Task: estimate the PBEsol result for a (100)-oriented surface of Sr₂Sc₂Bi₂S (I4/mmm, tetragonal) (9.7 Å slab).
Answer: average DOS within approximately ±0.2 eV of the Fermi level 1.081 states/eV per atom

Q: What does BEEF-vdW give for a (110)-oriented surface of LaRhGe (I4₁md, tetragonal) (7.6 Å slab)?
A: The average DOS within approximately ±0.2 eV of the Fermi level is 0.702 states/eV per atom.

Task: estimate the v2-sregTM result for a slab model of the (100) surface of Hf₂In₅ (with a thickness of about 10 Å).
Answer: average DOS within approximately ±0.2 eV of the Fermi level 0.725 states/eV per atom

Q: What does PBEsol give for a (010)-oriented surface of AuCu₄ (Immm, orthorhombic) (7.1 Å slab)?
A: The average DOS within approximately ±0.2 eV of the Fermi level is 0.317 states/eV per atom.

Q: What does r²SCAN+SOC give for a (101̄0)-oriented surface of La₂Sc (R32, rhombohedral) (5.3 Å slab)?
A: The average DOS within approximately ±0.2 eV of the Fermi level is 1.463 states/eV per atom.

Q: What does TM give for a (001)-oriented surface of CrPd₂Au₆ (C2/m, monoclinic) (18.2 Å slab) (remark: not the ground state)?
A: The average DOS within approximately ±0.2 eV of the Fermi level is 0.506 states/eV per atom, the degree of spin polarisation around EF is 33.45 % and the max. atomic spin moment ms is 3.550 μ_B.

Q: What does r²SCAN+D3(BJ) give for a freestanding sheet of InSbTe₃ (P2/m, monoclinic) (2-layer slab) (remark: doubtful: the k-mesh, or the interpolation on it, may be too coarse)?
A: The average DOS within approximately ±0.2 eV of the Fermi level is 0.348 states/eV per atom.

Q: What does PBEsol give for the (100) surface of Pt3Pd7 (C2/m) (6.9 Å film) (remark: doubtful)?
A: The average DOS within approximately ±0.2 eV of the Fermi level is 1.990 states/eV per atom.

Q: What does r²SCAN+rVV10 give for Y2Au2Bi (P4/mbm)?
A: The average DOS within approximately ±0.2 eV of the Fermi level is 0.486 states/eV per atom.

Task: estimate the PBEsol+D3 result for the (100) surface of LuCu2Si2 (I4/mmm) (7.7 Å film) (remark: doubtful).
Answer: average DOS within approximately ±0.2 eV of the Fermi level 0.477 states/eV per atom

Task: estimate the PBEsol result for a (100)-oriented surface of ZrCu₂Si₂ (I4/mmm, tetragonal) (7.4 Å slab).
Answer: average DOS within approximately ±0.2 eV of the Fermi level 0.558 states/eV per atom

Q: What does HSE06 give for a (110)-oriented surface of LaZn₄ (Cmcm, orthorhombic) (5.3 Å slab) (remark: doubtful)?
A: The average DOS within approximately ±0.2 eV of the Fermi level is 0.427 states/eV per atom.